DFT results

Pt₃Si (platinum silicide) in No. 127 was studied in DFT (r2SCAN) (remark: metallic, and in good metals electrons carry most of the heat), where its bulk over shear modulus equals 3.14, its longitudinal sound speed equals 4.43 km/s, its transverse sound speed equals 2.09 km/s, its mean sound speed equals 2.36 km/s, its Debye temperature equals 286 K and its minimum lattice thermal conductivity equals 0.80 W/(m K).
Within DFT (r2SCAN), intermetallic CoPdPt₄ in No. 123 (remark: metallic, and in good metals electrons carry most of the heat) is found to have a bulk over shear modulus of 2.91, a longitudinal sound speed of 4.44 km/s, a transverse sound speed of 2.16 km/s, a mean sound speed of 2.42 km/s, a Debye temperature of 295 K and a minimum lattice thermal conductivity of 0.82 W/(m K).
intermetallic Zr₄RhBi₂ in No. 140 was studied in DFT (r2SCAN) (remark: metallic, and in good metals electrons carry most of the heat), where its bulk over shear modulus equals 1.75, its longitudinal sound speed equals 4.17 km/s, its transverse sound speed equals 2.37 km/s, its mean sound speed equals 2.64 km/s, its Debye temperature equals 273 K and its minimum lattice thermal conductivity equals 0.60 W/(m K).
K₉Sm₃Si₁₂O₃₂F₂ in No. 2 was studied in DFT (r2SCAN), where its bulk over shear modulus equals 1.75, its longitudinal sound speed equals 5.59 km/s, its transverse sound speed equals 3.19 km/s, its mean sound speed equals 3.54 km/s, its Debye temperature equals 424 K and its minimum lattice thermal conductivity equals 1.1 W/(m K).
Within DFT (r2SCAN), Rb2Sn2O3 in R-3m is found to have a bulk over shear modulus of 1.31, a longitudinal sound speed of 3.59 km/s, a transverse sound speed of 2.21 km/s, a mean sound speed of 2.44 km/s, a Debye temperature of 254 K and a minimum lattice thermal conductivity of 0.55 W/(m K).
Within DFT (r2SCAN), Sr3Ga4Ge2 in C2/m (remark: metallic, and in good metals electrons carry most of the heat) is found to have a bulk over shear modulus of 1.20, a longitudinal sound speed of 4.60 km/s, a transverse sound speed of 2.89 km/s, a mean sound speed of 3.18 km/s, a Debye temperature of 324 K and a minimum lattice thermal conductivity of 0.67 W/(m K).
Cd2SiS4 in I-42m was studied in r2SCAN+rVV10, where its bulk over shear modulus equals 2.65, its longitudinal sound speed equals 3.95 km/s, its transverse sound speed equals 1.98 km/s, its mean sound speed equals 2.22 km/s, its Debye temperature equals 229 K and its minimum lattice thermal conductivity equals 0.53 W/(m K).
Within DFT (r2SCAN), intermetallic RhPt₂Ga₈ in No. 12 (remark: metallic, and in good metals electrons carry most of the heat) is found to have a bulk over shear modulus of 2.66, a longitudinal sound speed of 4.03 km/s, a transverse sound speed of 2.01 km/s, a mean sound speed of 2.26 km/s, a Debye temperature of 265 K and a minimum lattice thermal conductivity of 0.70 W/(m K).
intermetallic Cu₅Au₄Ga in No. 2 was studied in DFT (r2SCAN) (remark: metallic, and in good metals electrons carry most of the heat), where its bulk over shear modulus equals 4.79, its longitudinal sound speed equals 3.76 km/s, its transverse sound speed equals 1.52 km/s, its mean sound speed equals 1.72 km/s, its Debye temperature equals 211 K and its minimum lattice thermal conductivity equals 0.64 W/(m K).
Ta₂Nb₁₀Sn₃As (tantalum niobium tin arsenide) in No. 47 was studied in DFT (r2SCAN) (remark: metallic, and in good metals electrons carry most of the heat), where its bulk over shear modulus equals 3.23, its longitudinal sound speed equals 5.05 km/s, its transverse sound speed equals 2.36 km/s, its mean sound speed equals 2.66 km/s, its Debye temperature equals 301 K and its minimum lattice thermal conductivity equals 0.79 W/(m K).
Within DFT (r2SCAN), kesterite Ag₂ZnSnS₄ is found to have a bulk over shear modulus of 3.62, a longitudinal sound speed of 4.20 km/s, a transverse sound speed of 1.89 km/s, a mean sound speed of 2.13 km/s, a Debye temperature of 223 K and a minimum lattice thermal conductivity of 0.55 W/(m K).
Within DFT (r2SCAN), SrLaPd₄Si₄ (strontium lanthanum palladium silicide) in No. 123 (remark: metallic, and in good metals electrons carry most of the heat) is found to have a bulk over shear modulus of 2.13, a longitudinal sound speed of 5.17 km/s, a transverse sound speed of 2.78 km/s, a mean sound speed of 3.11 km/s, a Debye temperature of 350 K and a minimum lattice thermal conductivity of 0.86 W/(m K).
intermetallic Sc₂RuZn in No. 123 was studied in DFT (r2SCAN) (remark: metallic, and in good metals electrons carry most of the heat), where its bulk over shear modulus equals 2.06, its longitudinal sound speed equals 5.36 km/s, its transverse sound speed equals 2.91 km/s, its mean sound speed equals 3.25 km/s, its Debye temperature equals 372 K and its minimum lattice thermal conductivity equals 0.92 W/(m K).
SrMgRh in P4/nmm was studied in DFT (r2SCAN) (remark: metallic, and in good metals electrons carry most of the heat), where its bulk over shear modulus equals 1.93, its longitudinal sound speed equals 3.80 km/s, its transverse sound speed equals 2.10 km/s, its mean sound speed equals 2.34 km/s, its Debye temperature equals 242 K and its minimum lattice thermal conductivity equals 0.54 W/(m K).
Within DFT (r2SCAN), Y4Ni4In in C2/m (remark: metallic, and in good metals electrons carry most of the heat) is found to have a bulk over shear modulus of 4.52, a longitudinal sound speed of 4.10 km/s, a transverse sound speed of 1.70 km/s, a mean sound speed of 1.92 km/s, a Debye temperature of 210 K and a minimum lattice thermal conductivity of 0.56 W/(m K).
Within DFT (r2SCAN), intermetallic Sr₂MgRh₂ in No. 71 (remark: metallic, and in good metals electrons carry most of the heat) is found to have a bulk over shear modulus of 2.25, a longitudinal sound speed of 4.02 km/s, a transverse sound speed of 2.12 km/s, a mean sound speed of 2.37 km/s, a Debye temperature of 245 K and a minimum lattice thermal conductivity of 0.55 W/(m K).